First-principles data

[DFT-LDA] orthorhombic PdAgO2 (Pmmm, No. 47): formation energy = -0.5 eV per atom
[DFT-LDA] rhombohedral silicon monophosphide (R3m, No. 160) (remark: doubtful: it includes the strain energy of another functional's geometry): formation energy = -0.1 eV per atom; vs measured: SiP (Cmc21): formation enthalpy -61.9 kJ/mol (298 K)
[PET-OMat-S (machine-learned potential)] YAlGe (P-62m): formation energy = -0.6 eV per atom
[SCAN+rVV10] monoclinic BiAlTe2 (C2/c, No. 15) (remark: doubtful: it includes the strain energy of another functional's geometry): formation energy = -0.2 eV per atom
[hybrid DFT (HSE06)] monoclinic CuScBaTe3 (P21/m, No. 11) (remark: doubtful: it includes the strain energy of another functional's geometry): formation energy = -1.4 eV per atom
[r²SCAN+rVV10] monoclinic In4Sb3P (Cm, No. 8): formation energy = -0.2 eV per atom
[DFT (PBEsol)] orthorhombic PdNiV8 (Cmmm, No. 65): formation energy = -0.1 eV per atom
[hybrid DFT (HSE06)] rhombohedral In4N2PAs (R3m, No. 160): formation energy = 0.1 eV per atom
[rev-vdW-DF2] hexagonal Pd2Si3 (P63/mmc, No. 194): formation energy = -0.3 eV per atom
[PET-MAD-S 1.6 (machine-learned potential)] Li2SnGeS4 (I-42m): formation energy = -0.9 eV per atom
[r²SCAN+rVV10] orthorhombic BiPd3 (Pmmn, No. 59): formation energy = -0.3 eV per atom
[hybrid DFT (HSE06)] orthorhombic Ta3Ti (Cmcm, No. 63) (remark: doubtful: it includes the strain energy of another functional's geometry): formation energy = 0.1 eV per atom
[HSE06+D3(BJ)] monoclinic TiTe2Se (P21/m, No. 11): formation energy = -0.8 eV per atom
[hybrid DFT (HSE06)] tetragonal Ge9Si (I-4, No. 82): formation energy = 0.0 eV per atom
[SevenNet-0 (machine-learned potential)] tetragonal V3B2 (P4/mbm, No. 127): formation energy = -0.7 eV per atom; vs measured: formation enthalpy -303.76 kJ/mol (298 K)
[AM05] Cd5Hg2S6Se (Imm2) (remark: doubtful: it includes the strain energy of another functional's geometry): formation energy = -0.5 eV per atom
[DFT (PBEsol)] monoclinic InHg2AgSeS3 (Cm, No. 8): formation energy = -0.3 eV per atom
[rev-vdW-DF2] orthorhombic RhLa2 (Pnnm, No. 58) (remark: doubtful: it includes the strain energy of another functional's geometry): formation energy = -0.5 eV per atom
[MS2] tetragonal silver indium ditelluride (P-4m2, No. 115) (remark: doubtful: it includes the strain energy of another functional's geometry): formation energy = -0.2 eV per atom; vs measured: AgInTe2 (I-42d): formation enthalpy -123 kJ/mol
[DFT (PBEsol)] monoclinic NbTa2CN2 (Cm, No. 8): formation energy = -1.0 eV per atom
[RPA@r²SCAN] rhombohedral RhNi3Ta2 (R-3m, No. 166): formation energy = -0.3 eV per atom
[hybrid DFT (HSE06)] hexagonal NiMoGe (P-6m2, No. 187): formation energy = 0.0 eV per atom
[hybrid DFT (HSE06)] orthorhombic GaRuMg (Pmmm, No. 47): formation energy = -0.3 eV per atom
[DFT-LDA] trigonal Al3PAs2 (P3m1, No. 156): formation energy = -0.5 eV per atom